First-principles data

ZnO, P_O center, net spin 0 μB at charge +3 and 1 μB at charge +2, in a metastable form at charge +3 by r²SCAN (remark: the same atoms are lower as another defect; it has rearranged away from the named sites; one charge is never the lowest (negative U); one vibration describes it poorly; such values missed their lab check) → effective vibrational quantum ħΩ at charge +3 along the generalized coordinate Q between charge states +3 and +2 41 meV, effective vibrational quantum ħΩ at charge +2 along the generalized coordinate Q between charge states +3 and +2 27 meV
rutile TiO2, Al_Ti center, net spin 2 μB at charge +1 and 1 μB at charge 0 by HISS (remark: depends on the cell's size; such values missed their lab check) → effective vibrational quantum ħΩ at charge +1 along the generalized coordinate Q between charge states +1 and 0 35 meV, ΔE_rel at q = 0, initial geometry q = +1 1.64 eV, S (q = 0, from the q = +1 geometry) 39, effective vibrational quantum ħΩ at charge 0 along the generalized coordinate Q between charge states +1 and 0 38 meV, FWHM at 0 K of the luminescence from electron capture by a centre of charge +1 0.60 eV
β-Ga2O3, (Ca_Ga + Va_Ga) complex, on the Ga site with 4 O neighbours at a mean 1.84 Å and the Ga site with 4 O neighbours at a mean 1.84 Å, net spin 3 μB at charge +3 and 4 μB at charge +2 by HSE (remark: it has rearranged away from the named sites; the same atoms are lower as another defect; the spin is unsure; one charge is never the lowest (negative U); one vibration describes it poorly; such values missed their lab check) → effective vibrational quantum ħΩ at charge +3 along the generalized coordinate Q between charge states +3 and +2 91 meV, effective vibrational quantum ħΩ at charge +2 along the generalized coordinate Q between charge states +3 and +2 28 meV
GaN, (Li_Ga + Mg_Ga) complex, net spin 2 μB at charge +1 and 1 μB at charge 0 by r²SCAN (remark: the same atoms are lower as another defect; the spin is unsure; such values missed their lab check) → effective vibrational quantum ħΩ at charge +1 along the generalized coordinate Q between charge states +1 and 0 36 meV, ΔE_rel at q = 0, initial geometry q = +1 0.90 eV, S (q = 0, from the q = +1 geometry) 20, effective vibrational quantum ħΩ at charge 0 along the generalized coordinate Q between charge states +1 and 0 41 meV, FWHM at 0 K of the luminescence from electron capture by a centre of charge +1 0.49 eV
GaP, Mn_Ga center, net spin 4 μB at charge 0 and 5 μB at charge -1 by HISS (remark: such values missed their lab check) → effective vibrational quantum ħΩ at charge 0 along the generalized coordinate Q between charge states 0 and -1 19 meV, ΔE_rel at q = -1, initial geometry q = 0 0.12 eV, S (q = -1, from the q = 0 geometry) 4.9, effective vibrational quantum ħΩ at charge -1 along the generalized coordinate Q between charge states 0 and -1 22 meV, FWHM at 0 K of the luminescence from electron capture by a centre of charge 0 0.14 eV
HfZrO4 (space group Pc, no. 7), (Mg_Hf + H_i) complex, net spin 1 μB at charge 0 and 0 μB at charge -1, in a metastable form at charge 0 by DD-r2SCAN (remark: one charge is never the lowest (negative U); such values missed their lab check) → effective vibrational quantum ħΩ at charge 0 along the generalized coordinate Q between charge states 0 and -1 29 meV, ΔE_rel at q = -1, initial geometry q = 0 1.84 eV, S (q = -1, from the q = 0 geometry) 53, effective vibrational quantum ħΩ at charge -1 along the generalized coordinate Q between charge states 0 and -1 31 meV, FWHM at 0 K of the luminescence from electron capture by a centre of charge 0 0.62 eV
GaAs, (Se_As + Va_As) complex, net spin 1 μB at charge +1 and 0 μB at charge 0 by HSE (remark: one charge is never the lowest (negative U); one vibration describes it poorly; such values missed their lab check) → effective vibrational quantum ħΩ at charge +1 along the generalized coordinate Q between charge states +1 and 0 8 meV, S (q = 0, from the q = +1 geometry) 34, effective vibrational quantum ħΩ at charge 0 along the generalized coordinate Q between charge states +1 and 0 11 meV, FWHM at 0 K of the luminescence from electron capture by a centre of charge +1 0.06 eV
bixbyite In2O3 (space group Ia-3), Cd on In's site, on the In site with 6 O neighbours at a mean 2.19 Å, net spin 2 μB at charge +1 and 1 μB at charge 0 by r²SCAN (remark: the same atoms are lower as another defect; such values missed their lab check) → effective vibrational quantum ħΩ at charge +1 along the generalized coordinate Q between charge states +1 and 0 28 meV, ΔE_rel at q = 0, initial geometry q = +1 0.38 eV, S (q = 0, from the q = +1 geometry) 7.9, effective vibrational quantum ħΩ at charge 0 along the generalized coordinate Q between charge states +1 and 0 34 meV, FWHM at 0 K of the luminescence from electron capture by a centre of charge +1 0.35 eV